Calculated properties

[HSE06-D3(BJ)//r²SCAN+rVV10] clean GaP(001)-2×4 with mixed dimers, reaction GaCl(g) → GaCl* (adsorption of a growth species), simulation box cross-sectional area: 2.36 nm2 (remark: a bond of the slab itself opens; its k-points omit Γ, so the gap may be too wide): calculated gap of the thin slab with its surface states (before adsorption) = 1.93 eV, highest occupied level of the slab (before adsorption, relative to vacuum) = -5.05 eV, lowest unoccupied level of the slab (before adsorption, relative to vacuum) = -3.12 eV, calculated gap of the thin slab with its surface states (with the molecule adsorbed) = 1.91 eV, highest occupied level of the slab (with the molecule adsorbed, relative to vacuum) = -5.43 eV, lowest unoccupied level of the slab (with the molecule adsorbed, relative to vacuum) = -3.52 eV
[r²SCAN+rVV10] H/Si(001)-(2×1) surface, reaction SiH3CH3(g) + H* → SiH2CH3* + H2(g) (exchange with a surface group; the two bonds swap partners) at a surface Si atom, simulation box cross-sectional area: 2.36 nm2 (remark: its k-points omit Γ, so the gap may be too wide): calculated gap between the highest occupied and lowest unoccupied levels of the unreacted thin slab (surface states included) = 1.98 eV, calculated band gap of the thin slab at the transition state (surface states included) = 1.92 eV, calculated energy gap of the reacted thin slab including surface states once any gaseous product has left = 1.97 eV
[HSE06-D3(BJ)//r²SCAN+rVV10] amorphous SiO2 with 1.4 free OH per nm², etch step (*O)3Si(OH) + HF(g) → (*O)2SiF(OH) + *OH (HF breaking the Si-O back bond, with a neighbouring group of the surface as the proton's relay), at the Si that starts bonded to O at 1.62, O at 1.63, O at 1.65 and O at 1.66 Å, whose 1.63 Å bond breaks, 1.45 nm² cell (remark: one patch of a glass that a learned potential made; one site of one small amorphous model; other bonds change too; the surface is metastable, as it has a lower form): calculated HOMO–LUMO gap of the thin slab with the reaction products adsorbed, including surface states = 6.76 eV
[HSE06-D3(BJ)//r²SCAN+rVV10] OH/NH-terminated β-Si3N4(0001) (6.0 OH/nm², 6.0 NH/nm²), etch step (*N)2(*NH)Si(OH) + HF(g) → (*N)2(*NH)SiF + H2O(g) (HF replacing OH, with a neighbouring group of the surface as the proton's relay), simulation box with 1.50 nm² in-plane area (remark: one edge is a state of the slab's back; the surface is metastable, as it has a lower form): calculated gap between the highest occupied and lowest unoccupied levels of the thin slab before reaction, including surface states = 5.02 eV, position of the slab's highest filled level prior to reaction, with the vacuum level set to zero = -7.26 eV, E_LUMO − E_vac of the slab before reaction = -2.24 eV, calculated thin-slab E_gap incl. surface states after reaction and desorption of any volatile product = 4.99 eV, highest occupied eigenvalue of the reacted slab, referenced to the vacuum level, with no gas-phase products present = -7.22 eV, bottom of the slab's unoccupied states relative to vacuum at the end of the step, with any evolved gas removed = -2.23 eV
[HSE06-D3(BJ)//r²SCAN+rVV10] Ge(100)-(2×1), with one H on each dimer atom, etch step F2(g) → F (on a further Ge) + F (on the site's own Ge), with none of the surface's bonds parted (the first reaction of F2 near the Ge-Ge back bond of (*Ge)2GeF2; once the site has reacted with 1 HF), 1.28 nm² cell (remark: its k-points omit Γ, so the gap may be too wide): calculated gap between the highest occupied and lowest unoccupied levels of the thin slab before reaction, including surface states = 1.83 eV, position of the slab's highest filled level prior to reaction, with the vacuum level set to zero = -5.45 eV, E_LUMO − E_vac of the slab before reaction = -3.62 eV